Computed values

HSE06-D3(BJ)//r²SCAN+rVV10 gives the reaction O-H* + HfCl4 → O-HfCl3* + HCl on monoclinic HfO2(001) (aminated, bridging NH2: 3.8 nm⁻², bridging OH: 3.8 nm⁻²) (A = 1.06 nm² per cell) (remark: r2SCAN+rVV10 missed its lab check on barriers; the slab has a lower form) an Ea from the adsorbed state of 1.18 eV and a transition-state energy relative to the separated reactants of -1.47 eV.